DFT results

Calculations on cubic Ga3Pt intermetallic (Pm-3n, no. 223) with PBEsol yield a density of states within about 0.2 eV of the Fermi energy of 0.392 states/eV per atom.
Calculations on rhombohedral yttrium hypocarbide (Y2C) (R-3m, no. 166) (uniaxially strained by -1.5% along [0001]) with LDA yield a density of states within about 0.2 eV of the Fermi energy of 0.963 states/eV per atom and a mean magnitude of the group velocity on the Fermi surface of 2.225 10⁵ m/s.
With r2SCAN, we obtain for trigonal NbAlN2 (niobium aluminum nitride) (P3m1, no. 156) (in the unit cell of WAlN2) a density of states within about 0.2 eV of the Fermi energy of 0.428 states/eV per atom, a mean magnitude of the group velocity on the Fermi surface of 2.262 10⁵ m/s, a free-carrier plasma energy averaged over all directions of 2.445 eV, an ab-plane unscreened plasma frequency of 2.455 eV, a Drude plasma energy ħω_p along the c axis of 2.426 eV and a product of resistivity and electron mean free path, averaged over directions of 19.57 10⁻¹⁶ Ω m².
Calculations on cubic ZrCu2In intermetallic (Fm-3m, no. 225) with LDA yield a density of states within about 0.2 eV of the Fermi energy of 0.322 states/eV per atom and a mean magnitude of the group velocity on the Fermi surface of 7.025 10⁵ m/s.
Calculations on tetragonal CaRh2P2 (calcium rhodium phosphide) (I4/mmm, no. 139) with WC yield a density of states within about 0.2 eV of the Fermi energy of 0.568 states/eV per atom.
With PBE+SOC, we obtain for WC-type molybdenum monocarbide a density of states within about 0.2 eV of the Fermi energy of 0.218 states/eV per atom and a mean magnitude of the group velocity on the Fermi surface of 5.477 10⁵ m/s.
Calculations on Ir3Si (Pm-3m) with revPBE yield a density of states within about 0.2 eV of the Fermi energy of 0.933 states/eV per atom and a mean magnitude of the group velocity on the Fermi surface of 2.956 10⁵ m/s.
With r2SCAN, we obtain for tetragonal TiCuAl intermetallic (I4mm, no. 107) a density of states within about 0.2 eV of the Fermi energy of 0.638 states/eV per atom, a mean magnitude of the group velocity on the Fermi surface of 3.267 10⁵ m/s, a free-carrier plasma energy averaged over all directions of 3.979 eV, an ab-plane unscreened plasma frequency of 3.630 eV, a Drude plasma energy ħω_p along the c axis of 4.599 eV and a product of resistivity and electron mean free path, averaged over directions of 12.50 10⁻¹⁶ Ω m².
With PBE, we obtain for L10 TiGa (P4/mmm, no. 123) (in the unit cell of TiAl) a density of states within about 0.2 eV of the Fermi energy of 0.749 states/eV per atom, a mean magnitude of the group velocity on the Fermi surface of 4.076 10⁵ m/s and a largest single-site spin moment (m_max) of 0.000 μ_B.
With PBE, we obtain for tetragonal WVC2 (tungsten vanadium carbide) (P-4m2, no. 115) a density of states within about 0.2 eV of the Fermi energy of 0.643 states/eV per atom and a mean magnitude of the group velocity on the Fermi surface of 3.547 10⁵ m/s.
With LDA, we obtain for trigonal InSbNAs (P3m1, no. 156) (in the unit cell of InGaNAs) a density of states within about 0.2 eV of the Fermi energy of 0.351 states/eV per atom.
Calculations on rock-salt hafnium monocarbide with WC yield a density of states within about 0.2 eV of the Fermi energy of 0.143 states/eV per atom.